Computed values

Q: What does DFT-LDA give for the platinum (110) surface (8.4 Å thick)?
A: The density of states within about 0.2 eV of the Fermi level is 2.080 states/eV per atom.

Task: estimate the r²SCAN+rVV10 result for the (110) surface of B2 ScAg in Pm-3m (12.0 Å film).
Answer: density of states within about 0.2 eV of the Fermi level 0.796 states/eV per atom

Task: estimate the r2SCAN meta-GGA result for orthorhombic YTaSi2 in Pmc2_1.
Answer: density of states within about 0.2 eV of the Fermi level 0.243 states/eV per atom

Q: What does DFT (PBE) give for the (100) surface of TiMoC in I-4m2 (6.4 Å film)?
A: The density of states within about 0.2 eV of the Fermi level is 0.800 states/eV per atom.